Computed values

r2SCAN run on LiTbSe2 in R-3m, (11-20) surface, 6.0 Å film finished: net magnetization = 1.50 μB per atom
r2SCAN run on NpCl4 in I41/amd, (110) surface, 14.5 Å film finished: net magnetization = 0.60 μB per atom
PBEsol run on trigonal MoZnInF6 in P312, (11-20) surface, 5.5 Å thick finished: net magnetization = 0.33 μB per atom
HSE06 run on tetragonal Co2PtPd in P4/mmm, (110) surface, 9.3 Å thick (remark: doubtful: the cells may be in different spin or electronic states, so their differences needn't come from the stated change) finished: net magnetization = 1.34 μB per atom
MS1 run on orthorhombic MgVO3 in Cmcm finished: net magnetization = 0.20 μB per atom
vdW-DF-cx run on monoclinic AgRh3Ni3Pt2 in Cm finished: net magnetization = 0.42 μB per atom
MS1 run on BaAgVTe3 in P21/m, (010) surface, 8.5 Å film finished: net magnetization = 0.33 μB per atom
optB88-vdW run on rhombohedral WCo in R-3m, (11-20) surface, 4.0 Å thick finished: net magnetization = 0.37 μB per atom
r2SCAN run on tetragonal MnCoSn4 in I422, (100) surface, 12.9 Å thick finished: net magnetization = 0.74 μB per atom
vdW-DF-cx run on Fe3Pt2Ni in P4/mmm finished: net magnetization = 1.65 μB per atom
SCAN+rVV10 run on tetragonal TiAu3Zn2 in P4/mmm, (110) surface, 10.8 Å thick finished: net magnetization = 0.19 μB per atom
PBEsol run on tetragonal Hf3TaMn4 in P4/mmm, (110) surface, 10.9 Å thick finished: net magnetization = 0.52 μB per atom
r²SCAN+rVV10 run on Co4Ni8Cu in C2/m, (100) surface, 11.6 Å film finished: net magnetization = 1.05 μB per atom
PBEsol run on orthorhombic RuCo3Cu4Au in Imm2 finished: net magnetization = 0.70 μB per atom
HSE06 run on cubic NaCrF6 in Fm-3m, (001) surface, 12.2 Å thick finished: net magnetization = 0.12 μB per atom
PBEsol run on TbNi2P2 in I4/mmm finished: net magnetization = 1.18 μB per atom
LDA run on monoclinic CuRuBr6 in C2/m, two-dimensional structure, 1 ML finished: net magnetization = 0.21 μB per atom
r²SCAN+D3(BJ)-ATM run on tetragonal TaTi2O6 in P42/mnm finished: net magnetization = 0.11 μB per atom
r2SCAN run on orthorhombic CrCoGe in Cmcm finished: net magnetization = 1.14 μB per atom
r2SCAN run on rhombohedral HNiOCl in R3m, (010) surface, 8.1 Å thick finished: net magnetization = 0.50 μB per atom
HISS run on monoclinic BaMnAs2O8 in C2/m (remark: not the ground state) finished: net magnetization = 0.25 μB per atom
WC run on tetragonal Hf3Mn2Ag in P4/mmm, (110) surface, 8.8 Å thick finished: net magnetization = 0.31 μB per atom
r2SCAN run on hexagonal CoCu2 in P-6m2, (11-20) surface, 3.7 Å thick finished: net magnetization = 0.65 μB per atom
BLYP run on tetragonal MnRh2Al3 in P4/mmm, (101) surface, 11.2 Å thick finished: net magnetization = 0.35 μB per atom
HSE06 run on Fe3Pt2Pd, (101) film, about 10 Å thick ({301} on the underlying tetragonal axes), with Co for the outermost Pt finished: net magnetization = 1.94 μB per atom
SCAN+rVV10 run on VMoFe2 in P4/mmm, (110) surface, 5.8 Å film (remark: doubtful) finished: net magnetization = 0.49 μB per atom
vdW-DF2 run on tetragonal MnPd2Ga in I4/mmm finished: net magnetization = 1.00 μB per atom
HISS run on orthorhombic CoRu2PtNi3 in Imm2 finished: net magnetization = 1.30 μB per atom
PBEsol run on orthorhombic CrSbS3 in Pnma finished: net magnetization = 0.60 μB per atom
MS0 run on cubic La6AlCrO2 in Fm-3m finished: net magnetization = 0.38 μB per atom
PBEsol run on tetragonal Ti3Pd2 in P4/mmm, (110) surface, 4.0 Å thick finished: net magnetization = 0.20 μB per atom
EV93 run on MnBiSe2Br, (001)-cut slab, approximately 13 Å thick, with Sb on the outermost Bi sites finished: net magnetization = 1.00 μB per atom